Computed values

- Al(N(CH3)2)Br adsorbed on Al-terminated D023-ZrAl3(110): optB88-vdW//rev-vdW-DF2 (remark: the same calculation in rev-vdW-DF2 missed its lab check) ΔE_f (vs. Al(s), HBr(g), CH4(g), NH3(g), H2(g)) -1.65 eV
- O vacancy near the amorphous La2O3/amorphous SiO2 interface, 2.4 Å into a-La2O3 from interface 1, 3 La neighbors, E_F = E_VBM(a-La2O3), O2 molecule reference: HSE06 (remark: one site in one model; a lower electronic state wasn't relaxed; not converged with the cell's size; a broken-symmetry spin state; not checked against measurements) defect formation energy E_f for q = -2 14.61 eV
- OH on Cl-precovered Mo(321) (7.2 Cl/nm²), supercell area of 1.11 nm²: RPBE//rev-vdW-DF2 (remark: the same calculation in rev-vdW-DF2 missed its lab check on clean surfaces) E_f (vs. H2O(g), H2(g)) -0.84 eV, adsorption energy difference from the bare surface (positive if weaker) 0.61 eV
- SiH3SiH2 on EtCp-covered Co/Si-terminated CoSi(100) (1.9 EtCp per nm²), supercell area of 1.56 nm²: RPBE//rev-vdW-DF2 (remark: the same calculation in rev-vdW-DF2 missed its lab check on clean surfaces) E_f (vs. SiH4(g), H2(g)) -1.23 eV
- HCOO adsorbed on a Ru(0001) slab already carrying 1.9 chd per nm², 1.59 nm² cell, chd: 1,3-cyclohexadiene: r²SCAN+rVV10//rev-vdW-DF2 (remark: the same calculation in rev-vdW-DF2 missed its lab check on clean surfaces) ΔE_form with H2O, CH4 and H2 gases as the energy reference 0.62 eV
- Hf(NH2)CpCl adsorbed on Hf/N-terminated HfN(100): r²SCAN+rVV10//rev-vdW-DF2 (remark: the same calculation in rev-vdW-DF2 missed its lab check) ΔE_f (vs. Hf(s), CH4(g), HCl(g), NH3(g), H2(g)) 0.34 eV
- SiH3SiHSiH3 adsorbed on Ru/Si-terminated CsCl-type RuSi(110) precovered with 3.1 PF3 per nm², 0.97 nm² cell: r²SCAN+rVV10//rev-vdW-DF2 (remark: the same calculation in rev-vdW-DF2 missed its lab check on clean surfaces; an adsorbate has partly split; an adsorbed state may be short-lived) E_f (vs. SiH4(g), H2(g)) -2.25 eV
- CH3CHOH adsorbed on Rh(111) precovered with 1.9 (MeCp) per nm², 1.57 nm² cell: r²SCAN+rVV10//rev-vdW-DF2 (remark: the same calculation in rev-vdW-DF2 missed its lab check on clean surfaces; the slab's lower magnetic state isn't used) ΔE_form with CH4, H2O and H2 gases as the energy reference 1.47 eV
- Sb_Si near the interface of SiO2 with the polar (0001) and (000-1) faces of 4H-SiC, 1.3 Å into the 4H-SiC from interface 2, the C face, (000-1), of 4H-SiC against SiO2, at a site bonded to 4 C, Fermi level at the VBM of 4H-SiC, against rhombohedral Sb and Si: HISS (remark: one site in one model; not checked against measurements) defect formation energy E_f for q = +1 1.67 eV, defect formation energy E_f for q = 0 5.79 eV
- interstitial O near the interface of SiO2 on Si3N4, 1.4 Å into the amorphous Si3N4 from interface 2, bonded to 2 Si at charge +2, bonded to 2 Si at charge -2, Fermi level at the VBM of amorphous Si3N4, against O2 molecules: HISS (remark: one site in one model; includes a wider rearrangement of the stack; its depth differs with its charge; not checked against measurements) defect formation energy E_f for q = +1 -1.47 eV
- CoCl adsorbed on the C2H5-precovered (5.5 nm⁻²), Al/Co-terminated CoAl(110) surface, supercell area of 0.91 nm²: rev-vdW-DF2 (remark: this method missed its lab check on clean surfaces; the program warned about an electronic state; the search may have missed a lower arrangement of the layer) formation energy, ΔE_form, using solid Co, HCl gas and H2 gas as references -0.35 eV, adsorption energy difference from the bare surface (positive if weaker) 0.19 eV
- AlHI adsorbed on the Al-terminated Ni2Al3(10-11) surface: optB88-vdW//rev-vdW-DF2 (remark: the same calculation in rev-vdW-DF2 missed its lab check) ΔE_f vs. Al(s) and HI(g) -2.21 eV
- Rh(CO) adsorbed on Si-terminated MnP-type RhSi(011) (axes b < a < c) precovered with 2.5 Cl per nm², 1.58 nm² cell: r²SCAN+rVV10//rev-vdW-DF2 (remark: the same calculation in rev-vdW-DF2 missed its lab check on clean surfaces) ΔE_form (ref. Rh(s), CH4(g), H2O(g), H2(g)) 1.45 eV, adsorption energy difference from the bare surface (positive if weaker) -0.09 eV
- adsorbed cyclo-CH(SiH2)CHCHCHCH on the Si-terminated (210) surface of HfSi (indexed with b < c < a): optB88-vdW//rev-vdW-DF2 (remark: the same calculation in rev-vdW-DF2 missed its lab check) ΔE_form with SiH4, CH4 and H2 gases as the energy reference 4.51 eV
- a Si vacancy near the interface of SiO2 on Si0.75Ge0.25(110) strained to Si, 6.7 Å into the Si0.75Ge0.25 from interface 1, at a site bonded to 2 Ge + 2 Si, Fermi level at the VBM of Si0.75Ge0.25, against Si: r2SCAN (remark: one site in one model; not checked against measurements) defect formation energy E_f for q = +1 3.76 eV, defect formation energy E_f for q = 0 3.39 eV, defect formation energy E_f for q = -1 3.70 eV, defect formation energy E_f for q = -2 4.31 eV, defect formation energy E_f for q = -3 5.33 eV
- Cp adsorbed on Ir(211) precovered with 5.5 O per nm², supercell area of 1.09 nm²: optB88-vdW//rev-vdW-DF2 (remark: the same calculation in rev-vdW-DF2 missed its lab check on clean surfaces) E_f (vs. CH4(g), H2(g)) 4.37 eV, adsorption energy difference from the bare surface (positive if weaker) 1.10 eV
- Ge interstitial near the interface between HfO2/SiO2 and Si0.75Ge0.25(001) strained to Si, 7.0 Å into the Si0.75Ge0.25 from interface 4, the lower (001) face of Si0.75Ge0.25 against SiO2, bonded to 2 Ge + 4 Si at charge +2, bonded to 3 Si at charge -2, Fermi level at the VBM of Si0.75Ge0.25, against Ge: r2SCAN (remark: one site in one model; not checked against measurements) defect formation energy E_f for q = +2 3.63 eV, defect formation energy E_f for q = +1 3.95 eV, defect formation energy E_f for q = 0 3.92 eV, defect formation energy E_f for q = -1 4.54 eV
- O_i in a-In-Ga-O (In:Ga = 2:1), at a site where it rests at charge 0 as a peroxide ion, with O bonded to Ga at 2.14 Å, In at 2.24 Å, In at 2.44 Å, and O bonded to Ga at 2.05 Å, In at 2.23 Å, In at 2.40 Å, In at 2.63 Å, Fermi level at the conduction band minimum, against ½O2: HSE06 (relaxed in HSE06) (remark: a learned potential made the glass; not checked against measurements, and a related check on crystals missed; one site in one model) E^f (q = -2) -1.42 eV
- SiH2CH3 adsorbed on Si-terminated IrSi(011) (b < a < c) precovered with 19.1 Ir nm⁻², supercell area of 1.57 nm²: RPBE//rev-vdW-DF2 (remark: the same calculation in rev-vdW-DF2 missed its lab check on clean surfaces; an adsorbed state may be short-lived) ΔE_form with CH4, SiH4 and H2 gases as the energy reference -0.52 eV, adsorption energy difference from the bare surface (positive if weaker) 0.06 eV
- extra hydrogen atom in an interstitial position near the (001) Si/SiO2 boundary (atomistic model 3), distance 1.3 Å into a-SiO2 from interface 1, bonding: 1 Si (charge +1), 1 Si (charge -1), E_F = VBM of Si, referenced to H2 molecules: HSE06 (remark: one site in one model; its rebonding leaves an atom further out short of a bond; the H stays a proton, with its electrons on the stack's own atoms; not checked against measurements) defect formation energy E_f for q = 0 1.03 eV
- AlH(CH3) adsorbed on the CO-precovered Al-terminated RuAl(100) surface (11.2 CO/nm²), supercell area of 1.07 nm²: optB88-vdW//rev-vdW-DF2 (remark: the same calculation in rev-vdW-DF2 missed its lab check on clean surfaces; the layer rearranges into a higher form than its reference, and a lower one may exist; an adsorbed state may be short-lived) ΔE_f vs. Al(s) and CH4(g) 0.67 eV
- cyclic CH(CH3)CH2N(CH3)2SiHO adsorbed on the Ni(111) surface: r²SCAN+rVV10//rev-vdW-DF2 (remark: the same calculation in rev-vdW-DF2 missed its lab check) formation energy referenced to gas-phase CH4, NH3, SiH4, H2O and H2 1.85 eV
- CH3CNHCH3 adsorbed on the Co/Si termination of CoSi2(110): RPBE//rev-vdW-DF2 (remark: the same calculation in rev-vdW-DF2 missed its lab check) ΔE_form with CH4, NH3 and H2 gases as the energy reference 3.60 eV
- AlClF adsorbed on the Al-terminated NiAl(100) surface: RPBE//rev-vdW-DF2 (remark: the same calculation in rev-vdW-DF2 missed its lab check) ΔE_form (ref. Al(s), HCl(g), HF(g), H2(g)) -3.49 eV